## monoclinic ordered ScTa0.5Nb0.5C2 [P2/m, no. 10]
DFT (r2SCAN) results
compression modulus: 239 GPa

## tetragonal Ra2CoNbO6 [I4/mmm, no. 139]
r²SCAN+U results
effective mass of electrons: 5.00 m₀

## orthorhombic GdPd [Cmcm, no. 63]
DFT (r2SCAN) results
average interband contribution to Im(ε) in the 800–2500 nm range: 24

## Na3AcS3 [R-3]
DFT (r2SCAN) results
r²SCAN energy gap without spin-orbit interaction: 3.58 eV

## Sr2NiZnN [P4/mmm]
DFT (r2SCAN) results
logarithmic volume derivative of the magnetic moment: 1.21
inverse volume compressibility: 58.4 GPa

## rhombohedral ordered Ga0.5Al0.5Bi [R3m, no. 160]
r²SCAN+rVV10 results
real permittivity ε′ at 633 nm: 9.2
imaginary part of the dielectric function at 633 nm: 15

## orthorhombic La4Rh2Ir [Fdd2, no. 43]
DFT (r2SCAN) results
nearest-neighbour La–Rh distance: 2.84 Å
nearest-neighbour La–Ir distance: 2.87 Å

## Sr2Ca3Ga4 [P21/c]
DFT (r2SCAN) results
NN Ga–Ga separation: 2.45 Å
nearest-neighbour Ca–Ga distance: 3.13 Å
nearest-neighbour Sr–Ga distance: 3.33 Å